Computed values

At the DFT-PBEsol level, a neutral Mn vacancy in MnCoB2 (space group Pmc21) (32-atom supercell, referenced to the pure elements) shows a defect formation energy of 2.2 eV.
According to rVV10, a neutral Pu vacancy in PuNTe (space group P4/nmm) (24-atom supercell, referenced to the pure elements) has a defect formation energy of 7.4 eV.
According to DFT-HSE06, a neutral Ga antisite on the Al site (site 4 of 5) in GaAl5P2As4 (space group P3m1) (48-atom supercell, referenced to the pure elements) (remark: doubtful: it includes the strain energy of another functional's geometry) has a defect formation energy of 0.4 eV.
At the DFT (LDA) level, a neutral Si vacancy (8-fold site) in CaZn4Si3 (space group P4/mmm) (32-atom supercell, referenced to the pure elements) (remark: doubtful: it includes the strain energy of another functional's geometry) shows a defect formation energy of 0.9 eV.